Computed values

tetragonal ordered BaMg2Zn0.5Cd0.5Ni (#99); DFT (PBEsol) (remark: doubtful); average DOS within approximately ±0.4 eV of the Fermi level 0.643 states/eV per atom
orthorhombic Ni4Ti3Ge2Si2 (#71), under biaxial strain of +2% in the (001) plane; DFT (PBEsol); average DOS within approximately ±0.4 eV of the Fermi level 0.564 states/eV per atom; strain energy per atom 10.52 meV atom⁻¹; average in-plane stress (σxx + σyy)/2 (tensile > 0) 6.854 GPa